With HSEsol, we obtain for MgCdAt₄ (I4₁/a, #88) (remark: doubtful: it includes the strain energy of another functional's geometry) an enthalpy of mixing ΔH_mix from the P42/nmc end members MgAt₂ and CdAt₂ of 0.552 meV atom⁻¹.